DFT results

crystal  case  theory  remark  core-level Pd 3d5/2 binding energy (from the Fermi level, calibrated to one measured line) [eV]  core-level Pd 3d5/2 binding-energy shift (relative to the substrate's own line) [eV]
clean Pd(111)  surface Pd atom (bonded to 9 Pd, and to 2 C of the adsorbate; 0.4 Å above the adsorbate-free surface's top heavy atom) beside reacted Mo(CO)6 (split into C5MoO5 (on Pd) and CO (on Pd)), coverage 0.95 per nm²  PBEsol ΔSCF on r2SCAN+rVV10 geometries  its lab check passed, but had no case like this; other products may be lower  335.57  0.49